compound, system, theory, remark, "log10 of the reverse rate constant in s⁻¹ at 300 °C, per site at unit coverages"
the reaction WF6* + Al* → WF5* + AlF* on W(110), -, harmonic transition-state theory on optB88-vdW//rev-vdW-DF2, "the same calculation in rev-vdW-DF2 missed its lab check on barriers; the saddle is only one stage's, and another may be higher; DFT didn't follow the whole path", -12.2
the reaction Ir(cod)(Cp)* + O* → Ir(cyclo[CCH2CH2CHCHCH2CH2CH])(Cp)* + OH* on Ir(100), "cod: 1,5-cyclooctadiene", harmonic transition-state theory on rev-vdW-DF2, "this method missed its lab check on barriers; an adsorbate's ring lies on the surface, and has nearly left its metal; a lower path, on which other bonds change too, may exist; a much lower path may exist", -30.3
reaction NiCp(NO)* → Ni(cyclo[CCHCHCHCH])(NO)* + H* on Ni-terminated δ-Ni2Si(100) (axes b < a < c) precovered with 15.3 Si per nm², 1.05 nm² cell, harmonic transition-state theory on r2SCAN+rVV10//rev-vdW-DF2, "the same calculation in rev-vdW-DF2 missed its lab check on clean surfaces' barriers; the surface itself rearranges; an adsorbed state may be short-lived; a lower path, on which other bonds change too, may exist", -8.6
elementary step Al(CH3)3Cl* + * → Al(CH3)3* + Cl* on Ru(0001), -, harmonic transition-state theory on r2SCAN+rVV10//rev-vdW-DF2, "the same calculation in rev-vdW-DF2 missed its lab check on barriers; only an estimate, as no saddle converged", 11.8